Relaxed structures from a DFT study of these cases:
- P on Si's site with added H near the interface of pseudomorphic Si0.5Ge0.5 on Si(001)
- P on Si's site near the interface of pseudomorphic Si0.5Ge0.5 on Si(001)

They can include metastable forms and reference structures, such as a clean host or a free molecule. Learned potentials proposed many of the starting structures, and made any amorphous part.

A periodic cell (Ge60HPSi179, charge +1, net moment 1 μB), relaxed in r2SCAN:
241
Lattice="12.174 0 0 0 12.174 0 0 0 33.1968" pbc="T T T"
Ge 7.909 0.592 0.705
Si 11.59 1.814 0.689
Si 3.045 3.019 0.744
Si 6.676 4.262 0.686
Ge 10.348 5.467 0.683
Ge 1.834 6.668 0.729
Si 5.466 7.96 0.702
Ge 9.118 9.159 0.715
Ge 0.627 10.308 0.712
Si 4.267 11.568 0.74
Ge 0.024 0.018 2.122
Si 3.652 1.205 2.123
Ge 7.251 2.45 2.12
Ge 10.997 3.625 2.111
Si 2.414 4.815 2.122
Ge 6.075 6.106 2.064
Ge 9.785 7.315 2.139
Si 1.228 8.495 2.133
Si 4.891 9.759 2.107
Si 8.48 10.959 2.136
Si 1.861 0.615 3.522
Si 5.444 1.793 3.525
Ge 9.126 3.044 3.528
Si 0.625 4.259 3.528
Ge 4.229 5.477 3.507
Ge 7.897 6.731 3.533
Si 11.634 7.882 3.525
Ge 3.055 9.15 3.516
Si 6.68 10.364 3.518
Ge 10.316 11.558 3.515
Si 6.079 0.001 4.904
Ge 1.221 2.43 4.946
Ge 4.86 3.622 4.947
Si 0.02 6.068 4.892
Si 3.645 7.308 4.905
Si 7.284 8.565 4.9
Ge 10.991 9.704 4.91
Si 2.464 11.006 4.909
Ge 9.722 1.215 4.994
Ge 8.494 4.875 4.967
Si 7.847 0.623 6.329
Ge 10.388 5.484 6.347
Ge 1.84 6.666 6.312
Ge 5.47 7.909 6.29
Ge 9.119 9.097 6.322
Ge 0.641 10.425 6.334
Si 4.263 11.603 6.278
Si 11.572 1.822 6.374
Si 3.033 3.062 6.364
Si 6.682 4.226 6.354
Ge 3.653 1.223 7.741
Si 7.26 2.421 7.716
Si 10.985 3.634 7.722
Si 2.458 4.857 7.744
Ge 6.077 6.059 7.749
Ge 1.199 8.53 7.733
Ge 4.849 9.785 7.695
Ge 8.547 10.995 7.72
Si 0.004 0.046 7.781
Si 9.716 7.287 7.753
Si 5.479 1.874 9.14
Ge 9.125 3.025 9.075
Ge 0.621 4.252 9.149
Si 4.239 5.455 9.144
Si 7.916 6.704 9.115
Ge 6.696 10.377 9.141
Si 10.377 11.559 9.135
Si 1.816 0.632 9.156
Ge 11.522 7.913 9.174
Ge 3.031 9.165 9.168
Ge 9.735 1.192 10.544
Si 4.828 3.652 10.527
Ge 8.51 4.882 10.506
Si 10.912 9.764 10.545
Si 2.399 11.009 10.526
Ge 6.104 0.072 10.563
Si 1.257 2.432 10.561
Si 0.03 6.089 10.553
Ge 3.656 7.279 10.567
Ge 7.308 8.508 10.554
Si 3.041 3.07 11.944
Ge 6.662 4.236 11.939
Ge 10.365 5.502 11.932
Si 9.119 9.194 11.945
Ge 0.581 10.381 11.925
Ge 4.211 11.618 11.936
Si 7.929 0.632 11.995
Ge 11.601 1.818 11.961
Si 1.817 6.66 11.952
Si 5.485 7.896 11.953
Si 3.631 1.275 13.328
Si 2.436 4.878 13.346
Ge 9.688 7.353 13.347
Ge 1.207 8.503 13.329
Ge 4.879 9.739 13.322
Si 8.553 10.992 13.34
Si 7.326 2.439 13.357
Ge 10.953 3.667 13.395
Ge 6.054 6.092 13.396
Si 12.157 12.165 13.378
Ge 1.827 0.629 14.735
Ge 5.459 1.862 14.735
Si 0.635 4.306 14.729
Ge 6.724 10.394 14.747
Si 10.347 11.572 14.739
Si 9.091 3.075 14.762
Si 4.213 5.477 14.785
Si 7.906 6.673 14.769
Ge 11.529 7.964 14.793
Ge 3.057 9.091 14.775
Si 6.048 0.033 16.14
Ge 9.715 1.226 16.143
Ge 1.221 2.503 16.15
Si 4.856 3.687 16.157
Si 8.515 4.878 16.152
Ge 0.011 6.089 16.176
Si 3.652 7.278 16.192
Ge 7.314 8.508 16.166
Si 10.931 9.808 16.178
Ge 2.437 10.953 16.195
Si 7.83 0.644 17.514
Si 11.555 1.88 17.525
Si 6.684 4.287 17.512
Si 10.324 5.475 17.542
Si 3.069 3.069 17.55
Si 1.847 6.704 17.573
Si 5.473 7.905 17.56
Si 9.143 9.144 17.562
Si 0.569 10.358 17.562
Si 4.289 11.595 17.564
Si 0.007 0.063 18.852
Si 3.637 1.231 18.914
Si 7.286 2.469 18.893
Si 10.941 3.669 18.918
Si 2.445 4.871 18.926
Si 6.083 6.087 18.912
Si 9.757 7.315 18.909
Si 1.231 8.538 18.914
Si 4.874 9.748 18.917
Si 8.437 10.992 18.851
Si 10.202 11.925 20.035
Si 1.813 0.597 20.28
Si 5.473 1.83 20.256
Si 9.095 3.114 20.267
Si 0.619 4.227 20.272
Si 4.272 5.461 20.286
Si 7.91 6.734 20.25
Si 11.614 7.821 20.273
Si 3.057 9.126 20.297
P 6.69 10.352 20.278
H 10.649 10.656 20.957
Si 1.223 2.415 21.64
Si 8.504 4.925 21.645
Si 3.658 7.285 21.644
Si 7.302 8.539 21.632
Si 2.43 10.946 21.637
Si 6.084 12.169 21.625
Si 9.7 1.326 21.653
Si 4.876 3.637 21.653
Si 0.025 6.028 21.653
Si 11.081 9.402 21.885
Si 7.919 0.586 22.994
Si 11.571 1.818 23.001
Si 3.045 3.031 23.003
Si 6.698 4.261 23.004
Si 10.35 5.465 23.004
Si 1.836 6.679 23.013
Si 5.474 7.919 23
Si 4.26 11.54 22.994
Si 9.105 9.092 23.058
Si 0.673 10.318 23.076
Si 3.665 1.208 24.354
Si 7.3 2.422 24.355
Si 10.956 3.639 24.366
Si 2.443 4.854 24.37
Si 6.096 6.084 24.365
Si 9.726 7.26 24.394
Si 1.253 8.487 24.409
Si 4.876 9.73 24.374
Si 8.533 10.954 24.376
Si 12.169 12.166 24.368
Si 1.835 0.597 25.716
Si 5.483 1.813 25.724
Si 9.132 3.018 25.721
Si 0.61 4.254 25.725
Si 4.268 5.471 25.726
Si 11.565 7.902 25.734
Si 6.703 10.335 25.73
Si 10.356 11.553 25.74
Si 7.908 6.662 25.754
Si 3.07 9.108 25.756
Si 9.743 1.205 27.096
Si 1.226 2.426 27.08
Si 4.879 3.641 27.084
Si 8.519 4.833 27.1
Si 0 6.075 27.094
Si 3.669 7.283 27.105
Si 7.309 8.506 27.093
Si 10.96 9.725 27.098
Si 2.442 10.949 27.085
Si 6.092 12.163 27.087
Si 11.577 1.816 28.446
Si 3.05 3.038 28.443
Si 0.618 10.343 28.446
Si 4.264 11.558 28.445
Si 7.913 0.595 28.452
Si 6.697 4.235 28.461
Si 10.348 5.459 28.452
Si 1.829 6.689 28.452
Si 5.489 7.893 28.457
Si 9.131 9.12 28.456
Si 3.656 1.211 29.806
Si 7.301 2.411 29.823
Si 10.966 3.637 29.812
Si 2.444 4.863 29.809
Si 6.09 6.067 29.815
Si 9.734 7.288 29.809
Si 1.223 8.521 29.808
Si 4.872 9.726 29.8
Si 8.522 10.949 29.815
Si 0.016 12.168 29.809
Si 1.841 0.6 31.179
Si 5.467 1.817 31.182
Si 9.136 3.026 31.169
Si 0.624 4.246 31.168
Si 4.263 5.471 31.181
Si 7.906 6.684 31.175
Si 11.564 7.909 31.155
Si 3.052 9.126 31.169
Si 6.687 10.341 31.165
Si 10.359 11.565 31.16
Si 9.769 1.212 32.531
Si 1.239 2.427 32.543
Si 4.849 3.64 32.55
Si 8.493 4.845 32.518
Si 0.01 6.084 32.497
Si 3.671 7.311 32.532
Si 7.281 8.515 32.524
Si 10.958 9.738 32.508
Si 2.474 10.952 32.538
Si 6.058 12.155 32.529

A periodic cell (Ge60HPSi179, charge -1, net moment 1 μB), relaxed in r2SCAN:
241
Lattice="12.174 0 0 0 12.174 0 0 0 33.1968" pbc="T T T"
Ge 7.907 0.603 0.705
Si 11.588 1.827 0.689
Si 3.042 3.031 0.744
Si 6.67 4.275 0.686
Ge 10.342 5.48 0.682
Ge 1.831 6.679 0.732
Si 5.463 7.974 0.704
Ge 9.115 9.171 0.717
Ge 0.627 10.321 0.715
Si 4.266 11.581 0.739
Ge 0.024 0.029 2.124
Si 3.651 1.214 2.123
Ge 7.248 2.459 2.119
Ge 10.994 3.635 2.111
Si 2.412 4.823 2.124
Ge 6.071 6.117 2.066
Ge 9.782 7.324 2.142
Si 1.226 8.505 2.138
Si 4.89 9.77 2.109
Si 8.479 10.969 2.138
Si 1.863 0.617 3.524
Si 5.444 1.794 3.525
Ge 9.126 3.044 3.529
Si 0.625 4.261 3.529
Ge 4.228 5.478 3.51
Ge 7.897 6.732 3.536
Si 11.634 7.882 3.527
Ge 3.056 9.152 3.519
Si 6.682 10.366 3.519
Ge 10.318 11.559 3.516
Si 6.08 -0.001 4.906
Ge 1.222 2.429 4.948
Ge 4.862 3.619 4.949
Si 0.022 6.066 4.895
Si 3.646 7.307 4.908
Si 7.285 8.565 4.904
Ge 10.99 9.702 4.912
Si 2.465 11.004 4.912
Ge 9.724 1.213 4.996
Ge 8.496 4.873 4.969
Si 7.851 0.612 6.33
Ge 1.845 6.657 6.315
Ge 5.475 7.901 6.294
Ge 9.122 9.087 6.327
Ge 0.644 10.413 6.336
Si 4.268 11.594 6.281
Si 11.576 1.813 6.376
Si 3.037 3.052 6.366
Si 6.689 4.215 6.356
Ge 10.394 5.475 6.351
Ge 3.658 1.21 7.743
Si 7.266 2.408 7.718
Si 10.992 3.621 7.725
Si 2.465 4.844 7.746
Ge 1.204 8.517 7.738
Ge 4.853 9.773 7.702
Ge 8.55 10.984 7.725
Si 0.007 0.031 7.782
Ge 6.087 6.046 7.752
Si 9.72 7.275 7.759
Si 5.488 1.853 9.142
Ge 9.134 3.004 9.076
Si 4.252 5.43 9.144
Si 7.925 6.684 9.123
Ge 6.703 10.359 9.149
Si 10.383 11.54 9.139
Si 1.821 0.608 9.153
Ge 0.632 4.23 9.153
Ge 11.529 7.893 9.18
Ge 3.037 9.143 9.176
Si 4.839 3.626 10.53
Ge 8.52 4.856 10.511
Si 10.919 9.744 10.548
Si 2.406 10.989 10.531
Ge 6.112 0.052 10.572
Ge 9.744 1.172 10.551
Si 1.265 2.401 10.56
Si 0.038 6.064 10.558
Ge 3.67 7.249 10.568
Ge 7.317 8.487 10.562
Si 3.054 3.022 11.942
Ge 6.675 4.202 11.945
Ge 10.376 5.47 11.94
Si 1.836 6.618 11.949
Ge 0.59 10.354 11.929
Ge 4.221 11.588 11.945
Si 7.941 0.606 12.003
Ge 11.613 1.793 11.968
Si 5.495 7.868 11.961
Si 9.132 9.169 11.951
Si 3.653 1.24 13.345
Si 2.43 4.815 13.337
Ge 9.7 7.321 13.35
Ge 1.241 8.468 13.312
Ge 4.892 9.711 13.33
Si 8.569 10.966 13.348
Si 7.338 2.407 13.372
Ge 10.958 3.633 13.412
Ge 6.063 6.056 13.395
Si 12.17 12.141 13.386
Ge 1.845 0.592 14.746
Si 10.367 11.54 14.749
Ge 5.486 1.814 14.766
Si 9.1 3.037 14.783
Si 0.643 4.251 14.754
Si 4.211 5.406 14.754
Si 7.914 6.643 14.771
Ge 11.573 7.913 14.763
Ge 3.072 9.057 14.784
Ge 6.743 10.355 14.754
Si 3.646 7.193 16.142
Si 10.992 9.75 16.135
Ge 9.72 1.186 16.172
Ge 1.224 2.444 16.188
Si 4.866 3.65 16.167
Si 8.516 4.848 16.16
Ge 0.016 6.049 16.183
Ge 7.327 8.471 16.172
Ge 2.47 10.929 16.214
Si 6.091 12.158 16.177
Si 6.69 4.252 17.53
Si 10.327 5.442 17.55
Si 5.44 7.835 17.502
Si 9.209 9.106 17.506
Si 7.865 0.58 17.581
Si 11.555 1.815 17.572
Si 3.079 3.046 17.567
Si 1.855 6.686 17.567
Si 0.591 10.341 17.562
Si 4.319 11.575 17.592
Si 3.659 1.223 18.94
Si 7.286 2.432 18.919
Si 10.946 3.635 18.925
Si 2.447 4.865 18.93
Si 6.096 6.07 18.914
Si 9.762 7.287 18.905
Si 1.243 8.526 18.914
Si 4.867 9.66 18.851
Si 8.558 10.893 18.859
Si 12.145 12.161 18.927
P 6.956 9.539 19.69
Si 1.809 0.617 20.279
Si 5.449 1.914 20.304
Si 9.128 3.003 20.279
Si 0.606 4.26 20.277
Si 4.261 5.51 20.285
Si 7.947 6.628 20.274
Si 11.587 7.896 20.271
Si 3.063 9.166 20.295
Si 10.315 11.545 20.303
H 6.413 11.243 20.931
Si 1.209 2.443 21.645
Si 8.54 4.816 21.64
Si 0.005 6.083 21.645
Si 3.645 7.329 21.64
Si 7.336 8.438 21.621
Si 10.966 9.723 21.635
Si 9.724 1.203 21.658
Si 4.852 3.716 21.667
Si 2.437 10.987 21.652
Si 6.023 0.217 21.795
Si 11.555 1.839 23.005
Si 3.028 3.07 23.012
Si 6.7 4.287 23.014
Si 10.345 5.484 22.999
Si 1.823 6.714 23.004
Si 5.469 7.961 22.986
Si 9.12 9.165 22.987
Si 0.605 10.364 23.001
Si 7.917 0.681 23.071
Si 4.216 11.625 23.057
Si 9.723 7.322 24.347
Si 12.164 0.017 24.367
Si 3.618 1.264 24.406
Si 7.308 2.494 24.416
Si 10.954 3.671 24.373
Si 2.428 4.894 24.371
Si 6.091 6.129 24.353
Si 1.211 8.54 24.363
Si 4.864 9.777 24.363
Si 8.508 10.983 24.369
Si 1.798 0.639 25.748
Si 5.47 1.853 25.743
Si 0.603 4.286 25.733
Si 4.263 5.505 25.718
Si 7.911 6.721 25.727
Si 11.551 7.935 25.716
Si 3.038 9.151 25.72
Si 6.688 10.368 25.731
Si 10.338 11.584 25.728
Si 9.139 3.084 25.757
Si 6.08 0.019 27.091
Si 9.735 1.237 27.095
Si 1.203 2.466 27.103
Si 4.868 3.682 27.093
Si 8.522 4.904 27.105
Si 12.163 6.114 27.087
Si 3.646 7.324 27.081
Si 7.299 8.541 27.089
Si 10.948 9.758 27.087
Si 2.429 10.977 27.083
Si 1.821 6.719 28.445
Si 5.471 7.924 28.442
Si 0.606 10.368 28.443
Si 4.253 11.582 28.446
Si 7.905 0.626 28.451
Si 11.558 1.847 28.46
Si 3.041 3.069 28.451
Si 6.694 4.279 28.457
Si 10.347 5.506 28.461
Si 9.123 9.151 28.452
Si 0.008 0.018 29.811
Si 3.647 1.236 29.807
Si 7.295 2.446 29.817
Si 10.952 3.672 29.818
Si 2.433 4.894 29.81
Si 6.075 6.101 29.812
Si 9.728 7.326 29.817
Si 1.215 8.547 29.807
Si 4.864 9.75 29.798
Si 8.515 10.977 29.813
Si 1.835 0.619 31.18
Si 5.463 1.841 31.177
Si 9.126 3.052 31.172
Si 0.616 4.269 31.17
Si 4.256 5.494 31.183
Si 7.896 6.711 31.173
Si 11.561 7.935 31.161
Si 3.046 9.146 31.168
Si 6.682 10.361 31.163
Si 10.353 11.586 31.162
Si 6.054 0.002 32.525
Si 9.764 1.233 32.53
Si 1.233 2.447 32.542
Si 4.843 3.659 32.548
Si 8.481 4.868 32.518
Si 0.003 6.104 32.5
Si 3.665 7.331 32.535
Si 7.275 8.536 32.525
Si 10.955 9.76 32.512
Si 2.471 10.97 32.539

A periodic cell (Ge60HPSi179), relaxed in r2SCAN:
241
Lattice="12.174 0 0 0 12.174 0 0 0 33.1968" pbc="T T T"
Ge 7.911 0.589 0.706
Si 11.591 1.811 0.691
Si 3.046 3.016 0.745
Si 6.678 4.258 0.687
Ge 10.347 5.465 0.681
Ge 1.834 6.665 0.729
Si 5.466 7.958 0.702
Ge 9.117 9.156 0.715
Ge 0.627 10.304 0.715
Si 4.268 11.565 0.74
Ge 0.025 0.015 2.124
Si 3.654 1.203 2.124
Ge 7.253 2.447 2.121
Ge 10.997 3.623 2.112
Si 2.415 4.813 2.123
Ge 6.076 6.104 2.064
Ge 9.786 7.312 2.14
Si 1.228 8.492 2.136
Si 4.893 9.757 2.108
Si 8.481 10.956 2.138
Si 1.862 0.614 3.523
Si 5.445 1.791 3.527
Ge 9.126 3.042 3.531
Si 0.625 4.258 3.529
Ge 4.229 5.476 3.507
Ge 7.898 6.729 3.535
Si 11.633 7.88 3.527
Ge 3.055 9.149 3.517
Si 6.681 10.362 3.519
Ge 10.317 11.556 3.517
Si 6.079 -0.001 4.907
Ge 1.222 2.429 4.948
Ge 4.859 3.621 4.947
Si 0.021 6.067 4.894
Si 3.646 7.307 4.907
Si 7.284 8.564 4.902
Ge 10.992 9.703 4.913
Si 2.465 11.006 4.91
Ge 9.723 1.213 4.997
Ge 8.494 4.874 4.97
Si 7.847 0.622 6.332
Ge 10.39 5.484 6.35
Ge 1.84 6.667 6.314
Ge 5.471 7.91 6.292
Ge 9.118 9.097 6.325
Ge 0.643 10.427 6.335
Si 4.263 11.602 6.282
Si 11.572 1.822 6.377
Si 3.034 3.061 6.367
Si 6.68 4.227 6.355
Ge 3.654 1.223 7.745
Si 7.256 2.423 7.716
Si 10.986 3.634 7.725
Si 2.459 4.858 7.746
Ge 1.203 8.533 7.734
Ge 4.85 9.784 7.701
Ge 8.547 10.995 7.724
Si 0.005 0.047 7.784
Ge 6.078 6.061 7.752
Si 9.717 7.288 7.756
Si 5.478 1.876 9.145
Ge 9.12 3.032 9.072
Si 4.239 5.457 9.147
Si 7.916 6.707 9.119
Ge 6.695 10.38 9.148
Si 10.376 11.561 9.138
Si 1.816 0.633 9.159
Ge 0.623 4.251 9.153
Ge 11.525 7.919 9.172
Ge 3.032 9.163 9.176
Ge 9.726 1.2 10.537
Si 4.829 3.657 10.529
Ge 8.51 4.887 10.511
Si 0.035 6.096 10.549
Si 10.913 9.765 10.547
Si 2.4 11.01 10.531
Ge 6.103 0.074 10.572
Si 1.26 2.432 10.568
Ge 3.655 7.277 10.579
Ge 7.308 8.511 10.56
Ge 6.66 4.241 11.944
Ge 10.37 5.521 11.926
Si 9.119 9.201 11.95
Ge 0.582 10.379 11.928
Ge 4.209 11.619 11.945
Si 7.93 0.638 12
Ge 11.588 1.828 11.951
Si 3.047 3.071 11.953
Si 1.814 6.654 11.964
Si 5.485 7.9 11.962
Si 3.64 1.28 13.341
Ge 1.207 8.5 13.338
Ge 4.876 9.741 13.331
Si 8.554 10.998 13.347
Si 12.136 -0.001 13.36
Si 7.329 2.447 13.362
Ge 10.963 3.689 13.381
Si 2.434 4.871 13.365
Ge 6.055 6.096 13.403
Ge 9.687 7.361 13.354
Ge 1.796 0.654 14.702
Si 9.106 3.11 14.739
Si 10.347 11.58 14.749
Ge 5.476 1.854 14.759
Si 0.631 4.298 14.753
Si 4.216 5.48 14.796
Si 7.904 6.684 14.779
Ge 11.525 7.973 14.803
Ge 3.051 9.101 14.786
Ge 6.722 10.406 14.751
Ge 9.73 1.274 16.106
Ge 2.396 10.994 16.147
Si 6.074 0.027 16.176
Ge 1.213 2.487 16.181
Si 4.864 3.69 16.171
Si 8.515 4.887 16.155
Ge 0.006 6.093 16.186
Si 3.659 7.284 16.204
Ge 7.308 8.518 16.17
Si 10.917 9.808 16.198
Si 7.905 0.657 17.504
Si 6.694 4.288 17.529
Si 4.234 11.608 17.514
Si 11.546 1.843 17.557
Si 3.07 3.074 17.56
Si 10.322 5.468 17.553
Si 1.846 6.714 17.577
Si 5.479 7.913 17.578
Si 9.125 9.137 17.584
Si 0.572 10.368 17.557
Si 12.137 0.008 18.918
Si 3.646 1.238 18.915
Si 7.289 2.455 18.901
Si 10.943 3.654 18.924
Si 2.442 4.885 18.929
Si 6.1 6.092 18.932
Si 9.752 7.299 18.927
Si 1.232 8.548 18.917
Si 4.815 9.789 18.851
Si 8.524 11.028 18.855
P 6.428 11.135 19.685
Si 1.807 0.623 20.265
Si 5.451 1.906 20.282
Si 9.124 3.015 20.276
Si 0.607 4.261 20.276
Si 4.259 5.516 20.286
Si 7.949 6.626 20.292
Si 11.587 7.902 20.282
Si 3.06 9.158 20.299
Si 10.321 11.542 20.301
H 6.996 9.477 20.957
Si 6.059 0.081 21.611
Si 9.739 1.201 21.644
Si 1.213 2.437 21.64
Si 0.01 6.078 21.648
Si 10.953 9.711 21.648
Si 2.421 10.976 21.637
Si 4.853 3.709 21.652
Si 8.539 4.817 21.655
Si 3.662 7.323 21.653
Si 7.378 8.312 21.8
Si 7.92 0.558 22.988
Si 11.568 1.812 23.003
Si 3.043 3.04 23
Si 6.698 4.242 23.013
Si 10.362 5.455 23.011
Si 1.837 6.686 23.007
Si 0.607 10.335 23.001
Si 4.273 11.533 22.98
Si 5.474 7.844 23.064
Si 9.183 9.071 23.066
Si 3.669 1.2 24.342
Si 7.301 2.396 24.351
Si 10.964 3.631 24.372
Si 2.437 4.855 24.373
Si 6.087 6.033 24.415
Si 9.778 7.257 24.413
Si 1.224 8.509 24.367
Si 4.885 9.716 24.362
Si 8.529 10.92 24.368
Si 0.002 12.159 24.363
Si 1.84 0.592 25.71
Si 5.482 1.802 25.722
Si 9.13 3.015 25.717
Si 0.614 4.246 25.733
Si 7.924 6.668 25.747
Si 3.053 9.116 25.721
Si 6.702 10.325 25.73
Si 10.352 11.548 25.727
Si 4.256 5.438 25.753
Si 11.595 7.888 25.756
Si 9.744 1.198 27.09
Si 1.231 2.416 27.082
Si 4.873 3.615 27.102
Si 8.527 4.835 27.095
Si 0.018 6.064 27.111
Si 3.655 7.286 27.086
Si 7.311 8.501 27.094
Si 10.962 9.724 27.093
Si 2.443 10.943 27.078
Si 6.091 12.153 27.085
Si 7.913 0.592 28.447
Si 11.577 1.81 28.443
Si 5.48 7.89 28.445
Si 0.619 10.34 28.443
Si 4.264 11.548 28.444
Si 3.048 3.019 28.457
Si 6.7 4.233 28.457
Si 10.353 5.455 28.454
Si 1.841 6.682 28.463
Si 9.133 9.117 28.453
Si 3.654 1.196 29.814
Si 7.305 2.409 29.82
Si 10.969 3.631 29.813
Si 2.451 4.854 29.816
Si 6.085 6.064 29.808
Si 9.735 7.285 29.808
Si 1.224 8.518 29.808
Si 4.872 9.719 29.797
Si 8.523 10.946 29.812
Si 0.017 12.163 29.809
Si 1.839 0.591 31.184
Si 5.47 1.812 31.18
Si 9.138 3.022 31.168
Si 0.626 4.241 31.169
Si 4.268 5.465 31.185
Si 7.903 6.682 31.169
Si 11.565 7.906 31.156
Si 3.053 9.122 31.169
Si 6.688 10.336 31.162
Si 10.36 11.561 31.159
Si 9.771 1.209 32.531
Si 1.241 2.423 32.545
Si 8.492 4.843 32.515
Si 0.01 6.08 32.498
Si 3.672 7.307 32.533
Si 7.282 8.511 32.523
Si 10.958 9.735 32.508
Si 2.474 10.945 32.542
Si 6.06 12.151 32.528
Si 4.853 3.634 32.552
